Relaxed structures from a DFT study of the etch step (*N)SiF3 + ClF3(g) → *N(ClF2) + SiF4(g) (ClF3 breaking the last Si-N back bond; once the site has reacted with 2 HF) on β-Si3N4(0001) with 6.0 NH2 and 6.0 NH per nm²

They can include metastable forms and reference structures, such as a clean host or a free molecule. Learned potentials proposed many of the starting structures, and made any amorphous part.

A slab (ClF6H45N68Si45), relaxed in r2SCAN+rVV10 with the first 60 atoms held:
165
Lattice="13.1581 0 0 -6.5791 11.3953 0 0 0 27.5" pbc="T T F"
H 10.91 0.98 6
H 6.86 1.36 6
H 1.97 1.46 6
H 4.33 4.77 6
H 0.28 5.16 6
H 8.55 5.26 6
H -2.25 8.57 6
H 6.86 8.96 6
H 1.97 9.06 6
H 4.55 1.87 6.36
H -0.66 2.73 6.36
H 9.27 3 6.36
H -2.03 5.66 6.36
H 5.92 6.52 6.36
H 2.69 6.8 6.36
H 4.55 9.46 6.36
H -0.66 10.32 6.36
H -3.89 10.6 6.36
N 8.77 0 7.2
Si 10.49 0.21 7.2
Si 7.73 1.38 7.2
Si 1.52 2.21 7.2
N -0.2 2.39 7.2
N 4.61 2.43 7.2
N 8.75 2.78 7.2
N 2.19 3.8 7.2
Si 3.91 4.01 7.2
Si 1.15 5.18 7.2
Si 8.1 6.01 7.2
N -1.97 6.22 7.2
N 6.38 6.19 7.2
N 2.17 6.58 7.2
N 8.768 7.6 7.2
Si -2.67 7.81 7.2
Si 7.73 8.98 7.2
Si 1.52 9.8 7.2
N -0.2 9.99 7.2
N 4.61 10.02 7.2
N -4.41 10.38 7.2
N 4.39 0 8.65
N 10.98 1.02 8.65
N 1.97 1.37 8.65
N 6.78 1.41 8.65
Si 5.06 1.59 8.65
Si -1.15 2.42 8.65
Si 9.25 3.59 8.65
N -2.19 3.8 8.65
N 4.41 4.82 8.65
N 0.2 5.2 8.65
N 8.55 5.17 8.65
Si -1.52 5.39 8.65
Si 5.43 6.22 8.65
Si 2.67 7.38 8.65
N 4.39 7.6 8.65
N -2.17 8.62 8.65
N 1.97 8.97 8.65
N 6.78 9 8.65
Si 5.06 9.19 8.65
Si -1.15 10.02 8.65
Si -3.91 11.18 8.65
N 8.771 0.004 10.11
Si 10.493 0.201 10.11
Si 7.741 1.399 10.107
Si 1.496 2.224 10.09
N -0.228 2.391 10.101
N 4.638 2.426 10.092
N 8.76 2.802 10.101
N 2.195 3.807 10.139
Si 3.919 4.001 10.116
Si 1.154 5.193 10.124
Si 8.082 5.998 10.107
N -1.933 6.218 10.101
N 6.357 6.18 10.1
N 2.172 6.595 10.093
N 8.775 7.587 10.106
Si -2.66 7.794 10.105
Si 7.74 8.977 10.103
Si 1.508 9.807 10.1
N -0.214 9.983 10.089
N 4.621 10.012 10.101
N -4.384 10.366 10.088
N 2.041 1.365 11.438
N -2.192 8.62 11.547
N 1.963 8.98 11.545
Si -1.164 10.004 11.547
Si -3.875 11.197 11.53
N 4.415 0.004 11.617
N 10.972 0.999 11.566
N 6.808 1.419 11.562
Si 5.086 1.595 11.559
Si -1.179 2.412 11.576
Si 9.252 3.613 11.572
N -2.19 3.812 11.639
N 4.382 4.803 11.576
N 0.249 5.187 11.599
N 8.537 5.188 11.56
Si -1.479 5.386 11.574
Si 5.406 6.207 11.566
Si 2.671 7.403 11.556
N 4.385 7.598 11.615
N 6.807 9.001 11.558
Si 5.085 9.174 11.562
H 2.113 1.928 12.284
N 4.567 2.468 12.919
N 8.756 2.723 12.94
N -2.037 6.283 12.905
N 6.441 6.27 12.907
N 2.207 6.504 12.92
N -0.149 10.012 12.903
N 4.552 10.037 12.933
N -4.442 10.399 12.908
Si 7.727 1.355 13.049
N -0.257 2.426 12.975
Si 8.128 6.048 13.026
Si -2.689 7.858 13.043
Si 1.545 9.807 13.022
Si 10.476 0.229 13.062
Si 3.938 4.056 13.107
Si 1.164 5.145 13.121
N -4.386 7.634 13.119
Si 7.743 9.008 13.061
N 2.195 11.387 13.145
H 0.415 1.73 13.256
N 2.257 3.86 13.527
H 4.339 1.855 13.697
H 9.447 2.748 13.689
H -0.485 3.074 13.718
H -2.356 5.668 13.652
H 2.914 6.563 13.653
H 5.962 6.592 13.745
H -0.56 10.51 13.688
H 4.587 9.504 13.802
H -4.249 10.901 13.769
F 2.09 1.429 14.249
N 4.536 4.942 14.432
N 0.077 5.246 14.433
N 8.656 5.235 14.44
H -0.583 6.007 14.447
N 10.877 1.022 14.52
N 6.758 1.277 14.458
N -2.225 8.659 14.467
N 1.903 8.966 14.451
N 6.958 9.158 14.536
H 8.329 4.3 14.63
H 1.657 8.004 14.615
H 11.792 1.407 14.703
H 6.118 2.013 14.719
H 5.511 5.001 14.671
H -1.276 8.767 14.781
H 6.535 10.024 14.833
Si 2.119 2.93 15.064
H 6.628 8.379 15.098
H -2.905 8.819 15.192
H 10.528 0.521 15.337
H 7.219 0.896 15.274
H 3.972 4.947 15.273
H 0.475 5.071 15.347
H 8.657 5.795 15.283
H 2.311 9.441 15.259
F 0.656 2.566 15.649
F 3.527 2.439 15.707
F 2.165 4.29 16.03
F 5.573 7.22 15.987
Cl 4.447 8.674 16.256
F 3.344 10.191 16.428
